NaSr2SbS4 (space group Cm); r2SCAN+rVV10; atomic volume: 26.3 Å^3/atom
Pb2DyNbO6 (space group R3); a switching path (energies and Berry phases in r2SCAN); intrinsic coercive field: 5.1 MV/cm